Formula	Symmetry	Case	Theory	Remark	Mean atomic volume [Å³/atom]
trigonal Cu5Mo2Ti3	P3m1	at p = 10 GPa	MACE-MPA-0 (machine-learned potential)	-	13.4
tetragonal GeHfZn2	P4/mmm	-	SevenNet-0 (machine-learned potential)	-	16.8
orthorhombic O4RuW	Cmmm	-	PET-OMAD-S (machine-learned potential)	-	10.8
NaLaHf2Se6	Amm2	-	DFT (PBE)	-	28.7
orthorhombic PtSiTi	Pnma	(001) biaxial strain, ε = -0.8%	PET-OMAD-S (machine-learned potential)	-	14.4
trigonal ordered Ge0.875Si0.125	P3m1	-	DFT (PBE)	-	23.6
tetragonal CoCu2	I4/mmm	(110) biaxial strain, ε = +1%	DFT (PBEsol)	-	11.2
rhombohedral CNTiW	R3m	-	MS2	-	10.0
Ta2Mo3Co3	Amm2	at 9 GPa	PET-OMAD-S (machine-learned potential)	-	13.5
orthorhombic FeMo	Cmmm	-	PET-OMat-S (machine-learned potential)	-	13.7
tetragonal Al2NiRh	P4/mmm	-	DFT (LDA)	-	12.2
Li4SiCS6	C2	-	DFT (PBEsol)	-	18.5
tetragonal Co2NiRu	P4/mmm	-	PET-OMat-S (machine-learned potential)	not the ground state	11.6
tetragonal CoMnNi3Pd3	P-4m2	-	CHGNet 0.3.0 (machine-learned potential)	-	13.0
rhombohedral Al2GaInO6	R3	+1% uniaxial strain parallel to [0001]	r²SCAN+D3(BJ)	-	9.7
tetragonal Fe5Ni4Pt	P4/mmm	-	DFT (r2SCAN)	-	11.8